Calculated properties

When MeOH adsorbed on bare TaC(100) (coverage 0.78 per nm², intact) is calculated with RPBE, the shortest bond from adsorbate O to surface Ta is 2.45 Å.